LiSbO3 (Pnna)
functional: DFT-r2SCAN
ΔEf: -1.85 eV atom⁻¹

MoZrO5 (C2/c)
functional: DFT-r2SCAN
ΔEf: -2.71 eV atom⁻¹

TlWBr6 (C2/c)
functional: r2SCAN+U+rVV10
ΔEf: -0.62 eV atom⁻¹

ThCF (C2/m)
functional: DFT-r2SCAN
ΔEf: -2.15 eV atom⁻¹

Ag8SF6 (R-3)
functional: DFT-r2SCAN
ΔEf: -0.97 eV atom⁻¹

IrBr3 (C2/m)
functional: r2SCAN+rVV10
ΔEf: -0.39 eV atom⁻¹
experiment: formation enthalpy -0.359 eV/atom (298 K)

Bi4AgS7 (Cm)
functional: r2SCAN+rVV10
ΔEf: -0.35 eV atom⁻¹

GaInTe3 (Cc)
functional: r2SCAN+rVV10
ΔEf: -0.40 eV atom⁻¹

MgCsH3 (R-3m)
functional: DFT-r2SCAN
ΔEf: -0.34 eV atom⁻¹

LaAg2BiO2Se2 (P4mm)
functional: DFT-r2SCAN
ΔEf: -1.46 eV atom⁻¹

TaLaO4 (P2/c)
functional: DFT-r2SCAN
ΔEf: -3.52 eV atom⁻¹

TlSb4F13 (I-4)
functional: DFT-r2SCAN
ΔEf: -2.45 eV atom⁻¹